Cs2 O8 Pb1 S2 [#166]
functional: G0W0+BSE
E_b (lowest direct exciton): 1.186 eV
optical gap (lowest bright exciton): 5.316 eV
n at 589 nm including e–h interaction: 1.806

Li2GaBS4 [I-4], on the lattice of Li2ScBS4
functional: HSE06+BSE
E_b (lowest direct exciton): 0.639 eV
optical gap (lowest bright exciton): 3.974 eV
n at 589 nm including e–h interaction: 2.428

B1 Li2 N2 Rb1 [#139], constrained to the KLi2BN2 lattice
functional: HSE06+BSE
E_b (lowest direct exciton): 0.633 eV
n at 589 nm including e–h interaction: 1.998

CaGeP2O8 [C2/m], on the lattice of CaSnP2O8
functional: HSE06+BSE
E_b (lowest direct exciton): 1.198 eV
n at 589 nm including e–h interaction: 1.731